NiSi (nickel monosilicide) [#62], B interstitial migration, in the fastest direction, along [100] by r2SCAN + harmonic transition-state theory (remark: not checked against measurements; a lower path may have been missed; most of the impurity would be trapped at vacancies, so a measured diffusivity would be lower) → log10 of the diffusion coefficient in m²/s at 100 °C -18.9, log10 of the diffusion coefficient in m²/s at 400 °C -13.2, log10 of the diffusion coefficient in m²/s at 800 °C -10.5, diffusion activation energy Q (from the slope of the Arrhenius plot at 400 °C) 0.95 eV, common logarithm of the diffusion frequency factor D₀ in m²/s at 400 °C -6.1
amorphous SiO2 with 4.1 OH per nm², carrying the product of O-H* + Ru(dmpd)2 → O-Ru(dmpd)* + Hdmpd, H2 adsorbed, 1.45 nm² cell, gas at 10 Pa by transition-state theory on optB88-vdW//r2SCAN+rVV10 (remark: not checked against measurements; one patch of a glass that a learned potential made; the precursor's own reaction is doubtful; the slab has a lower form) → log10 of the fractional coverage of physisorbed or chemisorbed intact molecules in equilibrium with the gas at 250 °C, not counting reactions -6.5
wurtzite aluminum nitride [#186], C incorporated on the N sublattice, net spin 2 μB at charge +1 and 1 μB at charge 0 by HSE06 + one-dimensional multiphonon theory (remark: such values missed their lab check badly, and real capture can be far faster) → σp(T = 300 K) for direct multiphonon capture of a hole at a defect of charge 0 2.1e-15 cm², σp(T = 150 K) for direct multiphonon capture of a hole at a defect of charge 0 3.1e-15 cm², σp(T = 450 K) for direct multiphonon capture of a hole at a defect of charge 0 1.6e-15 cm², direct multiphonon hole capture coefficient at room temperature for the defect in charge state 0 2e-08 cm³/s, thermal activation energy of σp near 300 K, hole capture by the defect in charge state 0 -0.02 eV
bare Cu(111) surface, ordered monolayer of the sulfonic acid C6H6O3S (R-SO3H → RSO3* + ½ H2, R = phenyl), 4.55 molecules per nm², 2 per cell by optB88-vdW on rev-vdW-DF2 geometries (remark: not checked against measurements) → ΔE_rxn per molecule (vs uncoated surface + gas, negative if favourable) -1.52 eV